Computed values

DFT-LDA predicts that a (001)-oriented slab of Sn3GaSc2 (with a thickness of about 8 Å, orientation given in the ordered crystal's own axes) (remark: doubtful) has a mean density of states in a window of roughly ±0.2 eV centred on EF of 0.782 states/eV per atom.
SG4 gives Al6Co6VNb4TaLi6 in P1 a GH of 86.13 GPa, a Young's modulus (Voigt–Reuss–Hill average) of 213.6 GPa, a Γ-point frequency of the computational cell's topmost phonon branch of 538.4 1/cm, a VRH Poisson's ratio of 0.240, a polycrystalline longitudinal sound velocity of 6.393 km/s and a S-wave velocity of the polycrystalline material of 3.741 km/s.
SCAN+rVV10 predicts that Co5V in Cmmm (remark: doubtful) has a calculated band gap of 0.00 eV.
LC-ωPBE predicts that a neutral vacant P site in Al3PAs2 in C2 (supercell size: 48 atoms) has a calculated electronic gap between occupied and empty levels of 4.931 eV, a total spin moment ms of the cell of 1 Bohr magnetons and a maximum atom-resolved spin moment of 0.073 Bohr magnetons.